Calculated properties

Task: estimate the DFT (LDA) result for NiAg4Al5 (P3m1, #156).
Answer: N(E) within ~0.2 eV of EF 0.370 states/eV per atom

Task: estimate the DFT-PBEsol result for Mn4Fe4Pt (I4/mmm, #139).
Answer: N(E) within ~0.2 eV of EF 1.332 states/eV per atom, spin polarization near the Fermi level 31.51 % and largest atomic spin magnetic moment 2.142 μ_B

Q: What does DFT-PBEsol give for FeRh2Ag (P4/mmm, #123) (remark: not the ground state)?
A: The N(E) within ~0.2 eV of EF is 1.127 states/eV per atom, the ⟨vF⟩ is 3.463 10⁵ m/s, the spin polarization near the Fermi level is 1.87 %, the largest atomic spin magnetic moment is 1.849 μ_B, the magnetocrystalline anisotropy K per atom (K > 0 for an easy axis) is -0.043 meV per atom and the uniaxial magnetocrystalline anisotropy constant Ku (positive for easy axis) is -0.512 MJ/m³.

Q: What does HISS give for Hf6ScGaN (P3m1, #156)?
A: The N(E) within ~0.2 eV of EF is 0.529 states/eV per atom.

Task: estimate the DFT-HSE06 result for ScPdNS (P4/mmm, #123) (lattice fixed to that of ScNiNS).
Answer: N(E) within ~0.2 eV of EF 0.175 states/eV per atom and ⟨vF⟩ 12.14 10⁵ m/s

Q: What does mBEEF give for ScSbSeTe2 (R-3m, #166)?
A: The N(E) within ~0.2 eV of EF is 0.122 states/eV per atom.

Task: estimate the BEEF-vdW result for LiSmCu2P2 (P-3m1, #164).
Answer: N(E) within ~0.2 eV of EF 1.373 states/eV per atom, spin polarization near the Fermi level 83.70 % and largest atomic spin magnetic moment 5.329 μ_B

Q: What does DFT-PBEsol give for TaRh (P21/m)?
A: The N(E) within ~0.2 eV of EF is 0.665 states/eV per atom, the ⟨vF⟩ is 4.720 10⁵ m/s, the Hill-averaged shear modulus GH is 85.00 GPa, the VRH Young's modulus is 229.1 GPa, the Voigt-Reuss-Hill Poisson ratio ν_VRH is 0.347 and the vL (polycrystal) is 4.897 km s⁻¹.